Calculated properties

## dissociation step SiC(CH3)(NCH3)2(ad) → MeC(NMe)2(ad) + Si(ad) on Ru(10-11), Me-amd: N,N'-dimethylacetamidinate
RPBE//rev-vdW-DF2 results
remark: not checked against measurements
energy of reaction with all species adsorbed separately: -1.49 eV

## elementary step CH2OH* + * → CHOH* + H* on Mo(111)
rev-vdW-DF2 results
remark: not checked against measurements
energy of reaction with all species adsorbed separately: -0.02 eV